{"compound": "NaCl-type Al0.67Sc0.33N with 8.33% Ca and 8.33% Ti substitution on the cation sublattice", "system": "cell and ions relaxed to zero stress, single Al24Sc16Ti4Ca4N48 SQS cell", "method": "DFT-PBEsol", "remark": "not checked against measurements", "a [Å]": 4.298}